Simulation summary

| Formula | Symmetry | System | Method | Remark | Work function φ [eV] |
|---|---|---|---|---|---|
| TiAgIn | - | (11-20) film, about 9 Å thick | GGA-PBEsol | - | 4.5 |
| TaCu5 | - | film with its surfaces parallel to the (101) planes, ~10 Å thick ({301} of the parent tetragonal lattice), outermost Cu replaced by Ag | HSE | - | 4.3 |
| YTaAl | P4/nmm, no. 129 | (1 0 0) face, t_film = 8.1 Å | r²SCAN+SOC | - | 3.5 |
| Co3Pt2NiSi3 | P3m1, no. 156 | (11-20) face, t_film = 5.7 Å | GGA-PBEsol | - | 5.0 |
| Sc2ZrCo3 | P4/mmm | (101) surface, 11.8 Å film | GGA-PBEsol | - | 3.6 |
| ZrNi5B2 | Immm, no. 71 | (1 0 0) face, t_film = 8.4 Å | GGA-PBEsol | - | 4.5 |
| Sc4SbTe3 | I4/mmm | (100) surface, 14.5 Å film | HISS | - | 3.2 |
| Sr3CaZn2 | P4mm, no. 99 | (1 1 0) face, t_film = 5.4 Å | HSE | - | 2.6 |
| Ta2Mo3 | P4/mmm, no. 123 | (1 1 0) face, t_film = 6.7 Å | GGA-PBEsol | - | 4.7 |
| In4Bi | C2/m, no. 12 | (0 1 0) face, t_film = 9.4 Å | rMS-RPBEl | - | 3.8 |
| Sn5GeSe6 | C2/m, no. 12 | (0 1 0) face, t_film = 18.7 Å | BEEF-vdW | - | 4.4 |
| NbPt3Al2 | P4/mmm, no. 123 | (1 1 0) face, t_film = 8.0 Å | HSEsol+SOC | - | 4.8 |
| Ba2SrCa | R3m, no. 160 | (11-20) face, t_film = 8.3 Å | TASK | - | 2.2 |
| Mg6CuZn | I4/mmm, no. 139 | (1 0 0) face, t_film = 6.6 Å | GGA-PBEsol | - | 3.8 |
| YNi2CuGa4 | R-3m, no. 166 | (11-20) face, t_film = 6.1 Å | vdW-DF2 | - | 4.6 |
| Zn3Al | P4/mmm, no. 123 | (1 1 0) face, t_film = 5.9 Å | HSE | - | 4.4 |
| OsTlOCl4 | - | isolated sheet | HSE12s+SOC | - | 7.1 |
| HfPo | P63/mmc | (10-10) surface, 12.8 Å film | r²SCAN | doubtful: the cells may differ in a second way, such as a distortion that only some of them made, so their differences needn't come from the stated change | 3.6 |
| LaZnAl | Pnma, no. 62 | (1 0 0) face, t_film = 11.5 Å | r²SCAN+SOC | - | 4.1 |
| tricopper silicide | Pm-3m, no. 221 | (3 1 1) face, t_film = 9.7 Å | r²SCAN | - | 4.6 |
| YPd2Au8 | - | film with its surfaces parallel to the (100) planes, roughly 7 angstroms thick, using the ordered phase's crystallographic axes, outermost gold atoms replaced by lithium | r²SCAN | - | 3.8 |
| Rh4Pt5Zn | P4/mmm, no. 123 | (1 0 1) face, t_film = 8.1 Å | BEEF-vdW | - | 5.1 |
| CaIrIn4 | Pmma, no. 51 | (0 0 1) face, t_film = 7.4 Å | DFT-LDA | - | 3.2 |
| La6Ru2Zn | C2/m, no. 12 | (0 1 0) face, t_film = 10.5 Å | optB88-vdW | - | 2.3 |